Calculated properties

compound & system & theory & remark & result \\
\hline
P_In near the Al$_{2}$O$_{3}$/In-terminated InP(001) interface & 8.6 Å into the InP from interface 2, the lower cation-terminated (001) face of InP against Al2O3, at a site bonded to 4 P & DFT-HSE06 & one site in one model; this method missed its lab check & thermodynamic charge-state transition energy (+1/0) from the valence band top of InP 1.04 eV; trap level (+1/0) below E$_{C}$ of InP 0.28 eV; thermodynamic transition level ε(+1/0) relative to the valence band maximum of amorphous Al$_{2}$O$_{3}$ 2.28 eV; energy from the +1/0 transition level up to the amorphous Al$_{2}$O$_{3}$ CBM 3.16 eV \\
interstitial H in the near-interface region of the HfO$_{2}$/In-terminated InP(001) system & 4.5 Å into the InP from interface 2, the lower cation-terminated (001) face of InP against HfO2, bonded to 1 H at charge +1, bonded to 1 In at charge -1 & DFT-HSE06 & one site in one model; a metastable level; its depth differs with its charge; this method missed its lab check & thermodynamic charge-state transition energy (0/-1) from the valence band top of InP 1.03 eV; trap level (0/-1) below E$_{C}$ of InP 0.30 eV; thermodynamic transition level ε(0/-1) relative to the valence band maximum of amorphous HfO$_{2}$ 2.55 eV; energy from the 0/-1 transition level up to the amorphous HfO$_{2}$ CBM 3.00 eV \\